| crystal | case | functional | remark | shortest Xe–F bond length [Å] | max. Xe-F bond distance [Å] | vertical distance above the highest heavy atom of the adsorbate-free surface [Å] |
|---|---|---|---|---|---|---|
| hydroxylated anatase TiO2(001) at a terminal OH coverage of 4.7 nm⁻² | Xe atom (bonded to 2 F) of intact adsorbed XeF2, at a coverage of 0.78/nm² | r²SCAN+rVV10 | the real surface's full reconstruction is left out; at best metastable, as a reacted form is lower | 2.01 | 2.02 | 1.5 |